Calculations on Li₂Mg₂Ge₅O₁₃ (P1̄) with DFT (r2SCAN) yield a D_calc of 3.83 g/cm^3, a formation energy ΔEcp relative to the most competing phases of 70 meV/atom and an atomization energy per atom of 4.93 eV/atom.